When orthorhombic InZnCdSbTe2 (Pmn21, orthorhombic) is calculated with r2SCAN+rVV10, the net spin moment is 0.00 μB/atom. We ran DFT (r2SCAN) on CaHfSb (P4/nmm) and found that its net spin moment is 0.00 μB/atom. We ran r2SCAN+rVV10 on hexagonal HfTe (P-6m2, hexagonal) and found that its net spin moment is 0.00 μB/atom. We ran r2SCAN+rVV10 on monoclinic Ba2SbF7 (P21/c, monoclinic) and found that its net spin moment is 0.00 μB/atom. When AuBr (P42/ncm) is calculated with DFT (r2SCAN), the net spin moment is 0.00 μB/atom. We ran rev-vdW-DF2 on tetragonal PrBr2 (I4/mmm, tetragonal) (remark: 4f moments left out) and found that its net spin moment is 0.00 μB/atom. We ran r2SCAN+rVV10 on tetragonal Be4CdTe5 (I-4m2, tetragonal) and found that its net spin moment is 0.00 μB/atom. We ran hybrid DFT (HSE06) on MgZnSc3SbS8 (P21/m) and found that its net spin moment is 0.00 μB/atom. When hexagonal MoN2H2 (P63/mmc, hexagonal) is calculated with r2SCAN+rVV10, the net spin moment is 0.00 μB/atom. When rhombohedral dizirconium carbide (R-3m, rhombohedral) is calculated with DFT (r2SCAN), the net spin moment is 0.00 μB/atom. When orthorhombic Tl2TeS (Fmmm, orthorhombic) is calculated with DFT (r2SCAN), the net spin moment is 0.00 μB/atom. When tetragonal Ru2B (P42/mnm, tetragonal) is calculated with hybrid DFT (HSE06), the net spin moment is 1.00 μB/atom. We ran r2SCAN+rVV10 on tetragonal Ga2InRu (P42nm, tetragonal) and found that its net spin moment is 0.00 μB/atom. We ran DFT (r2SCAN) on triclinic Ti7AlLa4Ba4O21N3 (P1, triclinic) and found that its net spin moment is 0.00 μB/atom. We ran DFT (r2SCAN) on Al2TeO6 (P-31m) and found that its net spin moment is 0.00 μB/atom. When rhombohedral Sc4AsSe3 (R-3m, rhombohedral) is calculated with DFT (r2SCAN), the net spin moment is 0.00 μB/atom. We ran r2SCAN+U on monoclinic NiCd2O4 (C2/m, monoclinic) and found that its net spin moment is 0.00 μB/atom. When PtSiP (P21/c) is calculated with DFT (r2SCAN), the net spin moment is 0.00 μB/atom. When monoclinic Rh5Ga3O12 (C2/c, monoclinic) is calculated with DFT (r2SCAN), the net spin moment is 0.00 μB/atom. When monoclinic Ir3LaO6 (C2/m, monoclinic) is calculated with DFT (r2SCAN), the net spin moment is 0.00 μB/atom. We ran DFT (r2SCAN) on hexagonal Zr2YB6 (P6/mmm, hexagonal) and found that its net spin moment is 0.00 μB/atom. When LiAl3 (R-3m) is calculated with DFT (r2SCAN), the net spin moment is 0.00 μB/atom. When CsTlP2S6 (Imm2) is calculated with DFT (r2SCAN), the net spin moment is 0.00 μB/atom. When Sc4AlN4 (I4/m) is calculated with DFT (r2SCAN), the net spin moment is 0.00 μB/atom.